With HSE06, we obtain for a Cd substitutional on Au (Cd_{Au}) in AuPdCa [C2/m, no. 12] (1 in 12) a mean density of states in a window of roughly ±0.4 eV centred on EF of 0.283 states/eV per atom.